AlTi4W5 [P4/mmm, No. 123] | DFT (r2SCAN) | mean density of states in a window of roughly ±0.2 eV centred on E_F 1.139 states/eV per atom | C12 165.2 GPa | C44 40.22 GPa
Ag10Au2In3Bi [Pmmm] | BEEF-vdW (remark: doubtful: it includes the strain energy of another functional's geometry) | ΔH_f 0.01 eV/atom
cesium hexafluorobromate(V) [R-3m, No. 166] | optB88-vdW (remark: doubtful) | orientationally averaged effective hole mass (harmonic average) 4.716 m_0
Ca2RhPt3 [R-3m, No. 166] | DFT-PBEsol | C33 260.2 GPa | C44 64.39 GPa | polycrystalline Poisson's ratio ν (Hill average) 0.294 | v_L (polycrystal) 4.580 km/s | polycrystalline shear wave velocity 2.474 km/s | Debye temperature Θ_D from the average sound velocity 313.7 K
Ag3AlS4 [Fmm2] | PET-OMat-S (machine-learned potential) | mean atomic volume 22.4 Å³ per atom
Nb2Co3Al3 [P4mm] | MACE-MPA-0 (machine-learned potential) | mean atomic volume 13.9 Å³ per atom
L12 CrPd3 [Pm-3m, No. 221], +1.6% biaxial strain in the (001) plane, other dimensions held | DFT (r2SCAN) | average nearest-neighbor distance 2.776 angstrom | shortest Cr–neighbor distance in the first coordination shell 2.776 angstrom | longest Cr bond length in the first coordination shell 2.798 angstrom
MnFe [Pm-3m, No. 221] | DFT (LDA) | total magnetic moment per atom 1.45 μ_B/atom
LiLa2AuO2Te2 [P-4m2], on the lattice of LiLa2AuO2Se2 | DFT-PBEsol | orientationally averaged effective hole mass (harmonic average) 0.322 m_0 | Voigt–Reuss–Hill shear modulus 40.75 GPa | VRH-averaged elastic modulus E 108.7 GPa | C11 189.8 GPa | C12 88.93 GPa
ilmenite-type zinc metatitanate, +1% biaxial strain in the (0001) plane | hybrid DFT (HSE06) | theoretical E_g (direct) 4.838 eV | strain energy 2.472 meV per atom | direction-averaged in-plane stress σ_ip (positive for tension) 4.303 GPa [observed: unstrained ZnTiO3 (R-3): band gap = 3.1 eV]
Sc2GaF9 [P-3m1, No. 164], -3.6% uniaxial strain along [0001] | DFT-PBEsol | mean atomic volume 15.1 Å³ per atom
Cd2Sn2S3Te [Cm, No. 8] | DFT-PBEsol | mean atomic volume 23.5 Å³ per atom
Hf3ZrSi2Te2 [P3m1, No. 156] | rSCAN (remark: doubtful: it includes the strain energy of another functional's geometry) | ΔH_f -0.87 eV/atom
Hf3Fe [Cmcm, No. 63] | DFT (LDA) | mean atomic volume 17.8 Å³ per atom
copper aluminium disulphide [R3m, No. 160] | DFT (r2SCAN) | onset energy of strong light absorption (abs. coeff. 10/μm) 2.727 eV | power reflection coefficient at 589 nm 23.97 % | index of refraction n for 589 nm light 2.910 | extinction coefficient at 589 nm 0.143 | index of refraction n for 193 nm light 3.037 | extinction coefficient at 193 nm 1.682 [observed: CuAlS2 (chalcopyrite, I-42d): refractive index = 2.4]
weberite-type Gd3NbO7 [C2221, No. 20], at 5 GPa | DFT-PBEsol | theoretical bandgap energy 2.38 eV
lead(II) zirconate [R-3, No. 148] | DFT (r2SCAN) | theoretical density 6.672 g/cm^3 | average nearest-neighbor distance 2.134 angstrom | cell parameter a 5.561 angstrom | c-axis lattice parameter 19.32 angstrom | ⟨d_NN⟩ (Zr site, 6-fold coordination) 2.105 angstrom [observed: PbZrO3 (Pbam): density = 8.3 g/cm³]
Au3Ge [Imm2] | DFT-PBEsol | mean density of states in a window of roughly ±0.2 eV centred on E_F 0.353 states/eV per atom | average band velocity magnitude at E_F 7.728 10⁵ m/s | Voigt–Reuss–Hill shear modulus 16.74 GPa | VRH-averaged elastic modulus E 47.86 GPa | relative energy vs. the Pmmn polymorph 10.20 meV per atom | polycrystalline Poisson's ratio ν (Hill average) 0.429
GeTeF6 [R-3, No. 148] | DFT-PBEsol | mean atomic volume 19.7 Å³ per atom
MoCoCu2 [P4/mmm, No. 123] | EAM (force field) | C11 111.0 GPa | C12 208.3 GPa | C13 109.3 GPa | C33 180.0 GPa | C44 64.56 GPa
In4Al2P3Sb2As [R3, No. 146], -0.75% biaxial strain in the (10-10) plane | hybrid DFT (HSE06) | mean atomic volume 26.7 Å³ per atom
Mg2LaTaO6 [R-3, No. 148], at 7.5 GPa | HSE06+BSE (remark: doubtful) | binding energy E_bind of the lowest momentum-direct exciton 0.993 eV | E_opt (first bright exciton) 5.162 eV | onset energy of strong light absorption (abs. coeff. 10/μm) 5.009 eV | power reflection coefficient at 589 nm 12.63 % | index of refraction n for 589 nm light 2.102
Ni3Co2 [C2/c, No. 15] | DFT-PBEsol | v_L (polycrystal) 6.347 km/s | polycrystalline shear wave velocity 3.363 km/s | Debye temperature Θ_D from the average sound velocity 512.8 K
C6H13ClN2 [Cmc21, No. 36], at 2 GPa | DD-RSH-CAM | theoretical E_g (direct) 8.413 eV